SevenNet-l3i5+D3(BJ) (machine-learned potential) predicts that Sr2ZrSnO6 in I4/m has an enthalpy of formation of -2.85 eV per atom.
GGA-PBE gives GaBP2 in R3m an enthalpy of formation of -0.15 eV per atom.
GGA-PBE gives Na2InPb in F-43m an enthalpy of formation of -0.12 eV per atom.
PBE+U predicts that hexagonal HoMnO3 in P6_3cm has an enthalpy of formation of -3.08 eV per atom.
MACE-MPA-0 (machine-learned potential) predicts that Li4BaN2 in I4_1/amd has an enthalpy of formation of -0.40 eV per atom.
SevenNet-l3i5 (machine-learned potential) predicts that AgCu2In in Pm has an enthalpy of formation of 0.02 eV per atom.
vdW-DF-cx gives ordered Hf0.5Zr0.5O2 in P2_1/c (remark: doubtful: it includes the strain energy of another functional's geometry) an enthalpy of formation of -3.63 eV per atom.
GGA-PBE gives Sc2AlBN4 in Pm (remark: doubtful: it includes the strain energy of another functional's geometry) an enthalpy of formation of -1.13 eV per atom.
optB86b-vdW predicts that Sr3PbTi2O9 in P-3m1 (remark: doubtful: it includes the strain energy of another functional's geometry) has an enthalpy of formation of -2.86 eV per atom.
GGA-PBEsol gives TaTiCN in R3m an enthalpy of formation of -1.25 eV per atom.
LDA predicts that Pb3Ga5 in C222 has an enthalpy of formation of 0.09 eV per atom.
GGA-PBE predicts that In6AlN2As5 in Cm has an enthalpy of formation of -0.13 eV per atom.
MS2 predicts that ordered GeTe0.25Se0.75 in R3m has an enthalpy of formation of -0.15 eV per atom.
GGA-PBE predicts that Y2Zr3Al3 in Amm2 has an enthalpy of formation of -0.12 eV per atom.
r²SCAN gives Co3NiCu3Zn in P-6m2 (remark: doubtful: it includes the strain energy of another functional's geometry) an enthalpy of formation of 0.09 eV per atom.
LDA predicts that Pt2Ge in P6_3/mmc (remark: doubtful: it includes the strain energy of another functional's geometry) has an enthalpy of formation of -0.19 eV per atom.